Simulation summary

| Formula | Symmetry | Case | Theory | Remark | Three-axis average of the transverse orbital MR at a field-mean free path product of 100 T nm [%] | Three-axis average of the transverse orbital MR at a field-mean free path product of 1000 T nm [%] | Longitudinal orbital magnetoresistance Δρ/ρ at Bℓ = 100 T nm, averaged over three axes [%] | Longitudinal orbital magnetoresistance Δρ/ρ at Bℓ = 1000 T nm, averaged over three axes [%] |
|---|---|---|---|---|---|---|---|---|
| BaPtSi₃ | I4mm, no. 107 | r2SCAN-relaxed structure | HSE06 + Boltzmann transport with a constant mean free path | not checked against measurements | 1.3 | 34 | 0.58 | 15 |
| HfBe2 | P6/mmm | r2SCAN structure | r2SCAN + SOC + Boltzmann transport with a constant mean free path | not checked against measurements; the lattice has imaginary phonons at 295 K in one or more functionals | 0.23 | 10 | 0.095 | 3.5 |
| LuNiB₄ | Pbam, no. 55 | after r2SCAN structural relaxation, unit cell with c < a < b | r2SCAN + Boltzmann transport with a constant mean free path | not checked against measurements | 2.2 | 55 | 1.2 | 22 |
| TiRuSi | Pnma | r2SCAN structure, axes b < a < c | r2SCAN + Boltzmann transport with a constant mean free path | not checked against measurements | 1.6 | 58 | 0.43 | 7.3 |
| La2Rh7 | R-3m | r2SCAN structure | PBEsol + Boltzmann transport with a constant mean free path | not checked against measurements | 5.6 | 93 | 2.8 | 32 |
| YPtSn | Pnma, no. 62 | at the r2SCAN equilibrium geometry, lattice constants ordered b < a < c | HSE06 + Boltzmann transport with a constant mean free path | not checked against measurements | 2.4 | 51 | 1.5 | 28 |
| Mg3TiNi2 | Fd-3m | r2SCAN structure | PBEsol + Boltzmann transport with a constant mean free path | not checked against measurements | 1.7 | 41 | 0.69 | 18 |
| Mo₆SbS₈ | R3̄, no. 148 | r2SCAN-relaxed structure | LAK + Boltzmann transport with a constant mean free path | not checked against measurements | 1.7 | 43 | 0.92 | 23 |
| Li₂AgGe | R3̄m, no. 166 | r2SCAN-relaxed structure | r2SCAN + Boltzmann transport with a constant mean free path | not checked against measurements | 1.7 | 56 | 1.3 | 20 |
| La₂B₃Cl | P6̄m2, no. 187 | r2SCAN-relaxed structure | PBEsol + Boltzmann transport with a constant mean free path | not checked against measurements | 2.8 | 79 | 1.3 | 26 |
| Sc3P2 | Pnma | r2SCAN structure, axes b < a < c | r2SCAN + Boltzmann transport with a constant mean free path | not checked against measurements | 1.3 | 45 | 0.52 | 16 |
| LiPdAl₂ | Fm3̄m, no. 225 | r2SCAN-relaxed structure | r2SCAN + Boltzmann transport with a constant mean free path | not checked against measurements | 0.71 | 19 | 0.36 | 15 |
| Sc₃RhC₄ | Immm, no. 71 | r2SCAN-relaxed structure, a < b < c | PBEsol + Boltzmann transport with a constant mean free path | not checked against measurements; the lattice has imaginary phonons at 295 K in one or more functionals | 0.82 | 31 | 0.24 | 5.2 |
| rock-salt lanthanum monoselenide | Fm3̄m, no. 225 | r2SCAN-relaxed structure | LAK + Boltzmann transport with a constant mean free path | not checked against measurements; without dispersion, so weakly bound layers or chains may lie too far apart | 0.25 | 5.8 | 0.21 | 2.5 |
| C15 CaPd₂ | - | r2SCAN-relaxed structure | r2SCAN + Boltzmann transport with a constant mean free path | not checked against measurements | 2.4 | 79 | 1.4 | 32 |
| ScAg₄ | I4/m, no. 87 | r2SCAN-relaxed structure | HSE06 + Boltzmann transport with a constant mean free path | not checked against measurements | 1.2 | 30 | 0.71 | 16 |
| Pd13Tl9 | P-3m1 | r2SCAN structure | r2SCAN + SOC + Boltzmann transport with a constant mean free path | not checked against measurements | 6.0 | 91 | 3.1 | 35 |
| La7Ni16 | I-42m | r2SCAN structure | r2SCAN + SOC + Boltzmann transport with a constant mean free path | not checked against measurements | 3.9 | 98 | 2.0 | 37 |
| HfRh | Pm3̄m, no. 221 | r2SCAN-relaxed structure | HSE06 + Boltzmann transport with a constant mean free path | not checked against measurements; the lattice has imaginary phonons at 295 K in one or more functionals | 0.75 | 21 | 0.41 | 10 |
| Sr₃Al₂Ge₂ | Immm, no. 71 | r2SCAN-relaxed structure, a < b < c | LAK + Boltzmann transport with a constant mean free path | not checked against measurements | 0.57 | 30 | 0.22 | 8.5 |
| YBi₂Cu₂O₄Se₂ | I4/mmm, no. 139 | r2SCAN-relaxed structure | HSE06 + Boltzmann transport with a constant mean free path | not checked against measurements | 1.2 | 45 | 0.25 | 6.7 |
| Zr₂Ni₂In | P4/mbm, no. 127 | r2SCAN-relaxed structure | r2SCAN + Boltzmann transport with a constant mean free path | not checked against measurements | 1.3 | 31 | 0.81 | 20 |
| delta-zirconium dihydride | - | r2SCAN-relaxed structure | PBEsol + Boltzmann transport with a constant mean free path | not checked against measurements; the lattice has imaginary phonons at 295 K in one or more functionals | 0.55 | 29 | 0.37 | 12 |
| antiperovskite Y₃InC | - | r2SCAN-relaxed structure | HSE06 + Boltzmann transport with a constant mean free path | not checked against measurements; its Fermi surface is small, so slight doping could change this greatly | 6.8 | 240 | 1.6 | 12 |
| Sc₃TlC | Pm3̄m, no. 221 | r2SCAN-relaxed structure | PBEsol + Boltzmann transport with a constant mean free path | not checked against measurements; its Fermi surface is small, so slight doping could change this greatly | 6.5 | 190 | 1.4 | 9.3 |
| PtIn₂ | Fm3̄m, no. 225 | r2SCAN-relaxed structure | LAK + Boltzmann transport with a constant mean free path | not checked against measurements | 0.37 | 16 | 0.25 | 10 |
| TiPt₈ | I4/mmm, no. 139 | r2SCAN-relaxed structure | r2SCAN + SOC + Boltzmann transport with a constant mean free path | not checked against measurements | 1.8 | 52 | 0.72 | 12 |
| YPdGe | Imm2, no. 44 | r²SCAN geometry, a < c < b setting | r2SCAN + SOC + Boltzmann transport with a constant mean free path | not checked against measurements | 3.7 | 92 | 1.3 | 21 |
| Y3Zn11 | Immm | r2SCAN structure, axes a < b < c | PBEsol + Boltzmann transport with a constant mean free path | not checked against measurements | 3.9 | 86 | 1.7 | 29 |
| ZrNiAl-type LaPtSn | - | r2SCAN-relaxed structure | r2SCAN + SOC + Boltzmann transport with a constant mean free path | not checked against measurements | 1.2 | 51 | 0.37 | 9.0 |
| BaCd11 | I41/amd | r2SCAN structure | LAK + Boltzmann transport with a constant mean free path | not checked against measurements | 4.2 | 71 | 2.2 | 24 |
| BaCd₂ | Imma, no. 74 | r2SCAN-relaxed structure, a < b < c | r2SCAN + SOC + Boltzmann transport with a constant mean free path | not checked against measurements | 4.1 | 88 | 1.9 | 27 |